First-principles data

Task: estimate the DFT-PBEsol result for the band of the Ru-C stretch of CH bonded to two C and Ru (mixed with the motion of the slab's own bonds; Ru-Si stretch of Si bonded to Ru and four Si; the lower in wavenumber of 2 such; one mode per cell) at the reacting site after the step Si-H* + RuCp2 → Si-Ru(C5H5)* + CpH on Si(100)-(2×1), with one H on each dimer atom (1.2 nm² cell) (remark: not checked against measurements; the product may have lower forms; less sure, as it couples to atoms that were held).
Answer: out-of-plane IR intensity per cell 0.3 km/mol

Q: What does DFT-PBEsol give for the band of the Mo-N stretch of NH2 bonded to Mo (mixed with the wag of NH2 bonded to Mo; one mode per cell) at the reacting site after the step O-MoCl4* + NH3 → O-MoCl3(NH2)* + HCl (earlier: MoCl5 binds at O-H and loses Cl as HCl) on hydroxylated α-cristobalite SiO₂(101) (single silanols, 4.9 OH/nm²) (cell covering 1.6 square nanometres) (remark: not checked against measurements; the product may have lower forms)?
A: The out-of-plane IR intensity per cell is 42 km/mol.